## Fe_6/ZnO(10-10) (wurtzite, bare surface), lowest flat-lying form
r2SCAN+rVV10 results
remark: the flat form isn't level
minimum Fe-Fe interatomic distance in the cluster: 2.22 angstrom
minimum distance to surface O atoms: 1.88 angstrom
net Bader charge of the cluster: 1.42 e
sum of the Hirshfeld spin moments of the cluster atoms: 19.1 Bohr magnetons
adhesion energy of the cluster to the support, without cluster relaxation energy (positive = attractive): 8.62 eV

## a 4-atom Fe cluster on bare MgO(100), lowest flat-lying form
r2SCAN+rVV10 results
minimum Fe-Fe interatomic distance in the cluster: 2.28 angstrom
minimum distance to surface O atoms: 2.02 angstrom
net Bader charge of the cluster: -0.18 e
sum of the Hirshfeld spin moments of the cluster atoms: 13.6 Bohr magnetons
adhesion energy of the cluster to the support, without cluster relaxation energy (positive = attractive): 3.38 eV

## 5-atom Fe cluster on the bare GaAs(110) surface, lowest flat-lying form
r2SCAN+rVV10 results
remark: its magnetic state differs between methods; the flat form isn't level
minimum Fe-Fe interatomic distance in the cluster: 2.26 angstrom
minimum distance to surface Ga atoms: 2.46 angstrom
net Bader charge of the cluster: 1.75 e
sum of the Hirshfeld spin moments of the cluster atoms: 15.1 Bohr magnetons
adhesion energy of the cluster to the support, without cluster relaxation energy (positive = attractive): 9.14 eV

## Fe_4/ML-MoSe2 (ML = monolayer), lowest heaped or upright form
r2SCAN+rVV10 results
minimum Fe-Fe interatomic distance in the cluster: 2.25 angstrom
minimum distance to surface Se atoms: 2.27 angstrom
net Bader charge of the cluster: 1.19 e
sum of the Hirshfeld spin moments of the cluster atoms: 11.0 Bohr magnetons
adhesion energy of the cluster to the support, without cluster relaxation energy (positive = attractive): 2.63 eV